ScNbSe3 [R-3]; DFT (PBE) (remark: doubtful); electronic density of states near the Fermi level (within about 0.2 eV) 0.568 states/eV per atom